Simulation summary

* dissociation of surface-bound cyclo[CCHCHCHCH] into cyclo[CCCHCHCH]* and H* on NbSi2(10-12) terminated by Si: r²SCAN+rVV10//rev-vdW-DF2 (remark: the same calculation in rev-vdW-DF2 missed its lab check; the surface itself rearranges) activation barrier from the adsorbed reactant 1.19 eV
* the reaction cyclo[C(CH2CH3)(SiI3)CHCHCHCH]* → (EtCp)* + SiI3* on Ni/Si-terminated NiSi(111): r²SCAN+rVV10//rev-vdW-DF2 (remark: the same calculation in rev-vdW-DF2 missed its lab check; the saddle is mainly another motion than the bond's breaking; further bonds break past the saddle) activation barrier from the adsorbed reactant 0.91 eV, energy of the transition state relative to the gas-phase reactant -1.23 eV
* dissociation of adsorbed Al(CH3)Cl into Al(CH3)* and Cl* on Al-terminated Al3Ta(110): r²SCAN+rVV10//rev-vdW-DF2 (remark: the same calculation in rev-vdW-DF2 missed its lab check; the top lies below the separated reactants or products) activation barrier from the adsorbed reactant 0.41 eV
* O-transfer step from adsorbed HCOO to the Cu(111) surface, HCOO* → HCO* + O*: optB88-vdW//rev-vdW-DF2 (remark: the same calculation in rev-vdW-DF2 missed its lab check) activation barrier from the adsorbed reactant 1.99 eV
* reaction Ta(CH3OH)N* → TaN* + CH3OH* on N-terminated ε-TaN(10-11): RPBE//rev-vdW-DF2 (remark: the barrier may be far too high, as the path may not begin at the reactant's lowest pose) activation barrier from the adsorbed reactant 1.10 eV
* fragmentation of adsorbed SiH2I2 into adsorbed SiHI2 and one hydrogen adatom on the Si-terminated (112) face of tetragonal MoSi2 with silicon predeposited at an areal density of 16.9 atoms/nm², A = 1.24 nm²: optB88-vdW//rev-vdW-DF2 (remark: the same calculation in rev-vdW-DF2 missed its lab check on clean surfaces' barriers; the surface itself rearranges; the layer rearranges into a lower form than its reference; the layer has a lower arrangement that the search missed; counts from the reactant's rearranged layer; a lower path, on which other bonds change too, may exist) activation barrier from the adsorbed reactant 0.29 eV, reverse activation barrier from the separately adsorbed products 1.65 eV
* surface step cyclo[CH(SiH2)CHCHCHCH]* → (Cp)* + SiH2* on the Ru/Si-terminated CsCl-type RuSi(110) surface: optB88-vdW//rev-vdW-DF2 (remark: the same calculation in rev-vdW-DF2 missed its lab check) activation barrier from the adsorbed reactant 0.77 eV
* SiH2OCH(CH2N(CH3)2)(CH3)* → SiHOCH(CH2N(CH3)2)(CH3)* + H* on the Si-terminated NiSi2(111) surface: r²SCAN+rVV10//rev-vdW-DF2 (remark: the same calculation in rev-vdW-DF2 missed its lab check) activation barrier from the adsorbed reactant 1.06 eV
* H-transfer step from adsorbed PH2 to the Ir(111) surface, PH2* → PH* + H*: RPBE//rev-vdW-DF2 activation barrier from the adsorbed reactant 0.30 eV
* H-transfer step from adsorbed CH2C(CH)OH to the Ni(111) surface, CH2C(CH)OH* → CHC(CH)OH* + H*: rev-vdW-DF2 (remark: this method missed its lab check) activation barrier from the adsorbed reactant 0.48 eV
* dissociation of adsorbed Al(C2H5)Br into Al(C2H5)* and Br* on Al-terminated Al3Ti(110): r²SCAN+rVV10//rev-vdW-DF2 (remark: the same calculation in rev-vdW-DF2 missed its lab check; the top lies below the separated reactants or products) activation barrier from the adsorbed reactant 0.17 eV
* the reaction CCC* → C2* + C* on Ru(10-11): RPBE//rev-vdW-DF2 activation barrier from the adsorbed reactant 0.87 eV
* PF* dissociation to F* and P* on the Al/Ni-terminated NiAl(110) surface: RPBE//rev-vdW-DF2 (remark: the saddle is mainly another motion than the bond's breaking) activation barrier from the adsorbed reactant 0.48 eV
* the reaction CH2NH* → CH2* + NH* on Si-terminated tetragonal WSi2(112): rev-vdW-DF2 (remark: this method missed its lab check) activation barrier from the adsorbed reactant 1.35 eV, energy of the transition state relative to the gas-phase reactant -0.48 eV
* the reaction HfI* → Hf* + I* on Si-terminated HfSi(210) (axes b < c < a): optB88-vdW//rev-vdW-DF2 (remark: the same calculation in rev-vdW-DF2 missed its lab check; the top lies below the separated reactants or products) activation barrier from the adsorbed reactant 0.84 eV
* bond-breaking step that turns adsorbed CH3C(CH3)N into adsorbed CH3C(CH2)N plus hydrogen adatom on Co/Si-terminated CoSi(100): rev-vdW-DF2 (remark: this method missed its lab check) activation barrier from the adsorbed reactant 1.00 eV
* H-transfer step from adsorbed CH2CC to the Mo(110) surface, CH2CC* → CHCC* + H*: r²SCAN+rVV10//rev-vdW-DF2 (remark: the same calculation in rev-vdW-DF2 missed its lab check) activation barrier from the adsorbed reactant 0.53 eV
* Ti(CH2)(CH3)(ads) → Ti(CH3)(ads) + CH2(ads) on C54-phase TiSi2(111) with Si termination: r²SCAN+rVV10//rev-vdW-DF2 (remark: the same calculation in rev-vdW-DF2 missed its lab check) activation barrier from the adsorbed reactant 0.61 eV
* CHNH2* → CHNH* + H* on the Mo/N-terminated β-Mo2N(001) surface: rev-vdW-DF2 (remark: this method missed its lab check) activation barrier from the adsorbed reactant 0.72 eV
* bond-breaking step that turns adsorbed Ti(NH2)I into adsorbed Ti(NH2) plus iodine adatom on N/Ti-terminated TiN(100): r²SCAN+rVV10//rev-vdW-DF2 (remark: the same calculation in rev-vdW-DF2 missed its lab check; the top lies below the separated reactants or products) activation barrier from the adsorbed reactant 1.23 eV
* reaction RhCl3* → RhCl2* + Cl* on Si-terminated MnP-type RhSi(011) (axes b < a < c) precovered with 3.8 N(CH3)2 per nm², A = 1.58 nm²: r²SCAN+rVV10//rev-vdW-DF2 (remark: the same calculation in rev-vdW-DF2 missed its lab check on clean surfaces' barriers; the layer rearranges into a higher form than its reference, and a lower one may exist; an adsorbed state may be short-lived; it may split as it lands) activation barrier from the adsorbed reactant 0.25 eV
* SiH3CH3* → SiH2CH3* + H* on Si-terminated TiSi(210) (b < c < a): RPBE//rev-vdW-DF2 activation barrier from the adsorbed reactant 0.30 eV, energy of the transition state relative to the gas-phase reactant -0.08 eV
* the reaction CH3NH2* → CH3* + NH2* on Si-terminated IrSi(011) (axes b < a < c): optB88-vdW//rev-vdW-DF2 (remark: the same calculation in rev-vdW-DF2 missed its lab check) activation barrier from the adsorbed reactant 1.81 eV, energy of the transition state relative to the gas-phase reactant 0.28 eV
* the reaction CHNH2* → NH2* + CH* on Al-terminated γ-TiAl(110): rev-vdW-DF2 (remark: this method missed its lab check) activation barrier from the adsorbed reactant 0.50 eV